## MoSnAs22Te12Se24 [P1, No. 1]
r2SCAN+rVV10 results
E_f: -0.11 eV/atom

## Nb2Mn2FeSi [C2/m]
r²SCAN results
average formation energy E_f for a vacancy set: 2.95 eV